DFT results

- the gas-phase dissociative electron attachment e⁻ + Si(NH2)4 → Si(NH2)3 + NH2⁻: CCSD(T)//ωB97X-D3(BJ) (remark: not checked against measurements) 0 K thermochemical threshold energy 4.16 eV
- Cd–Cl bond cleavage on electron attachment to gas-phase CdCl giving Cl⁻ and neutral Cd: PBE0-D3(BJ)//ωB97X-D3(BJ) (remark: not checked against measurements) 0 K thermochemical threshold energy -1.51 eV
- F⁻ production by DEA to gas-phase RuF3(OH) with RuF2(OH) as the neutral fragment: r2SCAN-D4//ωB97X-D3(BJ) (remark: not checked against measurements; a ground state's spin is unsure) 0 K thermochemical threshold energy 0.65 eV
- F⁻ production by DEA to gas-phase SnHF with SnH as the neutral fragment: B2GP-PLYP-D3(BJ)//ωB97X-D3(BJ) (remark: not checked against measurements) 0 K thermochemical threshold energy 1.55 eV
- F⁻ production by DEA to gas-phase IF6 with IF5 as the neutral fragment: r2SCAN-D4//ωB97X-D3(BJ) (remark: not checked against measurements) 0 K thermochemical threshold energy -1.85 eV
- F⁻ production by DEA to gas-phase AlFI2 with AlI2 as the neutral fragment: B2GP-PLYP-D3(BJ)//ωB97X-D3(BJ) (remark: not checked against measurements) 0 K thermochemical threshold energy 3.03 eV
- CH3⁻ + CCl3 fragmentation channel in DEA to gaseous CH3CCl3, parent molecule: 1,1,1-trichloroethane: CCSD(T)//ωB97X-D3(BJ) (remark: not checked against measurements) 0 K thermochemical threshold energy 3.63 eV
- Br⁻ production by DEA to gas-phase SiCl3Br with SiCl3 as the neutral fragment: r2SCAN-D4//ωB97X-D3(BJ) (remark: not checked against measurements) 0 K thermochemical threshold energy 0.48 eV
- NH2⁻ formation from gaseous SiF(NH2)2 by electron-induced ion-pair dissociation, leaving SiF(NH2)⁺: PBE0-D3(BJ)//ωB97X-D3(BJ) (remark: not checked against measurements) 0 K thermochemical threshold energy 11.22 eV
- CO⁺ + Pd + 2e⁻ fragmentation channel of gas-phase Pd(CO) under electron ionization: B2GP-PLYP-D3(BJ)//ωB97X-D3(BJ) (remark: not checked against measurements) 0 K thermochemical threshold energy 16.00 eV
- gas-phase dissociative electron attachment e⁻ + AlMe2(iPr) → AlMe2⁻ + iPr: PBE0-D3(BJ)//ωB97X-D3(BJ) (remark: not checked against measurements) 0 K thermochemical threshold energy 2.09 eV
- gas-phase dissociative ionization e⁻ + InMe2(OPh) → InMe2⁺ + OPh + 2 e⁻: r2SCAN-D4//ωB97X-D3(BJ) (remark: not checked against measurements) 0 K thermochemical threshold energy 8.61 eV
- O⁻ + CrOCl(NH2)⁺ ion-pair channel of gas-phase CrO2Cl(NH2) under electron impact: CCSD(T)//ωB97X-D3(BJ) (remark: not checked against measurements; some of this molecule's thresholds have a large triples correction) 0 K thermochemical threshold energy 12.75 eV
- gas-phase dissociative ionization e⁻ + PMe2(NEt2) → PMe2 + NEt2⁺ (rearranged) + 2 e⁻: r2SCAN-D4//ωB97X-D3(BJ) (remark: not checked against measurements) 0 K thermochemical threshold energy 7.82 eV
- gas-phase ion-pair formation e⁻ + In(allyl) → In⁺ + allyl⁻ + e⁻: B2GP-PLYP-D3(BJ)//ωB97X-D3(BJ) (remark: not checked against measurements; a structure keeps a stray imaginary mode) 0 K thermochemical threshold energy 7.24 eV
- the gas-phase dissociative ionization e⁻ + C2F3Cl → CF2CCl⁺ + F + 2 e⁻, parent molecule: chlorotrifluoroethylene: PBE0-D3(BJ)//ωB97X-D3(BJ) (remark: a ground state's spin is unsure) 0 K thermochemical threshold energy 14.41 eV
- Cl⁺ fragment ion production via e⁻ + SiH2FCl → SiH2F + Cl⁺ + 2e⁻ in the gas phase: r2SCAN-D4//ωB97X-D3(BJ) (remark: not checked against measurements) 0 K thermochemical threshold energy 17.82 eV
- gas-phase dissociative electron attachment e⁻ + WO2Me2 → WO2Me + CH3⁻: B2GP-PLYP-D3(BJ)//ωB97X-D3(BJ) (remark: not checked against measurements) 0 K thermochemical threshold energy 3.61 eV
- gas-phase dissociative ionization e⁻ + Bi(vinyl) → Bi⁺ + C2H3 + 2 e⁻: ωB97M-V//ωB97X-D3(BJ) (remark: not checked against measurements; an atom's spin-orbit lowering may be too small) 0 K thermochemical threshold energy 9.40 eV
- gas-phase dissociative ionization e⁻ + GaMe(iBu) → Ga(iBu) + CH3⁺ + 2 e⁻: PBE0-D3(BJ)//ωB97X-D3(BJ) (remark: not checked against measurements) 0 K thermochemical threshold energy 11.53 eV
- gas-phase dissociative ionization e⁻ + YCl2(NHMe) → YCl2 + NHMe⁺ (rearranged) + 2 e⁻: B2GP-PLYP-D3(BJ)//ωB97X-D3(BJ) (remark: not checked against measurements) 0 K thermochemical threshold energy 9.93 eV
- gas-phase dissociative electron attachment e⁻ + SbH2(NHMe) → SbH2 + NHMe⁻: r2SCAN-D4//ωB97X-D3(BJ) (remark: not checked against measurements) 0 K thermochemical threshold energy 1.83 eV
- gas-phase ionizing electron–SiH2(NiPr2) collision yielding SiH2 + NiPr2⁺ + 2e (fragment ion rearranged): B2GP-PLYP-D3(BJ)//ωB97X-D3(BJ) (remark: not checked against measurements) 0 K thermochemical threshold energy 8.05 eV
- gas-phase dissociative ionization e⁻ + APTES → CH3CH2OSi(O)(OCH2CH3)CH2CH2CH2NH2⁺ (rearranged) + C2H5 + 2 e⁻, parent molecule: (3-aminopropyl)triethoxysilane: r2SCAN-D4//ωB97X-D3(BJ) (remark: not checked against measurements) 0 K thermochemical threshold energy 7.74 eV